First-principles data

Experimentally, Mg2SiO4 (forsterite, Pnma) has a size of the birefringence of 0.035 (at 589 nm). Experimentally, Mg2SiO4 (olivine) has a refractive index of 1.651 (at 589 nm, mean index). With r2SCAN shifted to the HSE06 gap, we obtain for Mg2SiO4 (space group Fddd) a refractive index in the long-wavelength limit of 1.65, an electronic contribution to the dielectric constant of 2.71, a n(589 nm) of 1.66, a birefringence in the long-wavelength limit of 0.018, a birefringence Δn at 589 nm of 0.019 and an Abbe number of 69.
Calculations on Hg3NpSe2Cl6 (space group C2/m) with r2SCAN+U yield an atomic volume of 30 Å³/atom.
Calculations on C6H6N4NiS2 (space group P212121) with r2SCAN+rVV10 yield a nickel electric field gradient (Vzz) of 4.84 ×10²¹ V/m², a η of the EFG at Ni of 0.06, a magnitude of CQ(Ni) of 19.0 MHz and a maximum nickel nuclear quadrupole resonance (NQR) frequency of 9.49 MHz.
With r2SCAN, we obtain for InBF4 (space group Pmn2_1) a per-atom electron population of the occupied In(5s) states of 1.9, a normalized first moment of the occupied In 5s projected density of states about the VBM of -0.62 eV, a per-atom electron population of the occupied In(5p) states of 0.4, a normalized first moment of the occupied In 5p projected density of states about the VBM of -4.25 eV, a per-atom electron population of the occupied B(2p) states of 0.8 and a normalized first moment of the occupied B 2p projected density of states about the VBM of -6.77 eV.
With HSE06, we obtain for the thallium iron tin chloride Tl2FeSnCl6 (space group P-1) a calculated minimum direct band gap of 3.50 eV and a bandgap calculated with spin–orbit coupling (SOC) of 3.38 eV.
Calculations on Ba4Mg3Zn intermetallic (space group P4/mmm) with r2SCAN yield a free-carrier plasma energy without interband screening of 3.75 eV, a smallest eigenvalue of the unscreened plasma frequency tensor of 3.42 eV, a lowest plasmon frequency of 7.82 eV, a −ε′/ε″ (633 nm) of 0.16, a solar absorptance of an opaque sample of 41 % and a daylight transmittance of a 10 nm film of 35 %.
With r2SCAN, we obtain for Ho5In3 intermetallic (space group I4/mcm) a bulk modulus B0 of 59 GPa.
With r2SCAN+rVV10, we obtain for the magnesium mercury cadmium sulfide MgHgCd2S4 (space group I-42m) an average Bader volume of Mg of 6.3 Å³, an average Bader volume of Hg of 25.1 Å³, an average Bader volume of Cd of 20.4 Å³ and an average Bader volume of S of 30.9 Å³.